{"compound": "gas-phase reaction WOCl2 → WCl2 + O", "method": "CCSD(T)//PBE0-D3(BJ)", "remark": "not checked against measurements; a ground state's spin is unsure", "reaction enthalpy Δ_rH at T = 298 K [kJ mol⁻¹]": 741.1}
{"compound": "the gas-phase silylation MoOCl4 + SiH2Cl2 → MoO(SiHCl2)Cl3 + HCl", "method": "ωB97M-V//ωB97X-D3(BJ)", "remark": "not checked against measurements", "enthalpy change of the reaction at 298 K [kJ mol⁻¹]": 12.7, "reaction Gibbs free energy (T = 100 °C, p = 1 bar) [kJ mol⁻¹]": 16.6, "reaction Gibbs free energy (T = 200 °C, p = 1 bar) [kJ mol⁻¹]": 18.2, "reaction Gibbs free energy (T = 300 °C, p = 1 bar) [kJ mol⁻¹]": 19.8, "reaction Gibbs free energy (T = 400 °C, p = 1 bar) [kJ mol⁻¹]": 21.4}
{"compound": "gas-phase reaction HF + Si(NH2)4 → NH3 + SiF(NH2)3", "system": "second reactant: a molecular model of an amino group; surface modeled: silicon nitride", "method": "r²SCAN-D4//ωB97X-D3(BJ)", "remark": "not checked against measurements", "enthalpy change of the reaction at 298 K [kJ mol⁻¹]": -97.3}
{"compound": "gas-phase abstraction Ti(N(CH3)2)4 + OH → Ti(CH3NCH2)(N(CH3)2)3 + H2O", "method": "r²SCAN-D4//ωB97X-D3(BJ)", "remark": "the same calculation in ωB97M-V missed its lab check on transition metals' reaction enthalpies", "enthalpy change of the reaction at 298 K [kJ mol⁻¹]": -119.4}